{"formula": "tetragonal CrO (chromous oxide)", "sg": "P42/mmc", "case": "-0.8% biaxial strain in the (001) plane", "xc": "PBEsol+DMFT", "calculated band gap [eV]": 0.84}